Calculated properties

a-SiO<sub>2</sub> with a surface OH coverage of 4.1 per nm², reaction BuCCH → C6H10(HO)* (in which the surface's Si-O bond parts, with what it took from the surface in brackets; BuCCH = 1-hexyne), cell footprint 1.45 nm² / optB88-vdW//r2SCAN+rVV10 (remark: r2SCAN+rVV10 missed its lab check on barriers; one patch of a glass that a learned potential made; the slab has a lower form) / activation barrier (from the adsorbed state): 2.40 eV / transition-state energy (relative to the separated reactants): 1.26 eV